According to r2SCAN+rVV10, MgCdSn2As4 (I-4) has a magnetic moment of 0.00 μB per atom.
According to LDA, Zr3ZnN (Cmcm) has a magnetic moment of 0.00 μB per atom.
At the r2SCAN+rVV10 level, Y5Sb4Se (Immm) shows a magnetic moment of 0.00 μB per atom.
At the GGA-PBEsol level, Ba5BiIr4O18 (P1) shows a magnetic moment of 0.00 μB per atom.
At the r²SCAN level, Ho2Rh3Ga5 (Ibam) (remark: 4f moments left out) shows a magnetic moment of 0.00 μB per atom.
At the r2SCANh level, Hg12Cd11VO24 (C2/m) (remark: the magnetic order is undecided) shows a magnetic moment of 0.04 μB per atom.
At the r²SCAN level, Rb2ZnGeSe4 (I-42m) shows a magnetic moment of 0.00 μB per atom.
At the r²SCAN level, Ti3Ru4Si (R-3m) shows a magnetic moment of 0.00 μB per atom.
According to r²SCAN, Ca2Ir2Al (C2/c) has a magnetic moment of 0.00 μB per atom.
At the r2SCAN+rVV10 level, Cu3InO6 (Cmmm) shows a magnetic moment of 0.00 μB per atom.
According to r²SCAN, Sc3S (Cmcm) (remark: the magnetic order is undecided) has a magnetic moment of 0.00 μB per atom.
At the r²SCAN level, LaY2Ga4 (Immm) shows a magnetic moment of 0.00 μB per atom.
According to r²SCAN, Ta2Ni3S8 (Pbam) has a magnetic moment of 0.00 μB per atom.
According to r2SCAN+rVV10, CdAl2Se4 (Fd-3m) has a magnetic moment of 0.00 μB per atom.
According to HSEsol, K8LiAg7Bi8Cl40 (C2) has a magnetic moment of 0.00 μB per atom.
According to r²SCAN, AgGa5Se4S4 (P-4) has a magnetic moment of 0.00 μB per atom.